Calculated properties

tetragonal Sr2Pt3CuGe4 in P-4m2; r2SCAN meta-GGA; N(E_F) with SOC: 0.42 per eV per atom
Ti4WIr3 in I4/mmm; r2SCAN meta-GGA; N(E_F) with SOC: 0.50 per eV per atom; cohesive energy with SOC: 6.46 eV/atom
hexagonal ScIr3B4 in P63/m; r2SCAN meta-GGA; N(E_F) with SOC: 0.10 per eV per atom; cohesive energy with SOC: 6.61 eV/atom
Ti6ZnSn in P-6m2; r2SCAN meta-GGA; N(E_F) with SOC: 0.44 per eV per atom
orthorhombic Pd14CuTe in Amm2; r2SCAN meta-GGA; N(E_F) with SOC: 1.19 per eV per atom
rhombohedral Mg2Pt3Sb in R-3m; r2SCAN meta-GGA; N(E_F) with SOC: 0.40 per eV per atom
La8CoIrPd2 in P2/m; r2SCAN meta-GGA; N(E_F) with SOC: 0.78 per eV per atom
tetragonal PdPtCuIn in I-4m2; r2SCAN meta-GGA; N(E_F) with SOC: 0.24 per eV per atom
tetragonal Fe2Rh9Ir in P4/mmm; r2SCAN meta-GGA; N(E_F) with SOC: 0.98 per eV per atom; cohesive energy with SOC: 5.31 eV/atom
hexagonal Sc3PdPt2In3 in P-62m; r2SCAN meta-GGA; N(E_F) with SOC: 0.56 per eV per atom
monoclinic Fe3RhPt6 in P21/m; r2SCAN meta-GGA; N(E_F) with SOC: 0.66 per eV per atom; cohesive energy with SOC: 5.21 eV/atom
CaCuVTe3 in P21/m; r2SCAN+rVV10; N(E_F) with SOC: 0.52 per eV per atom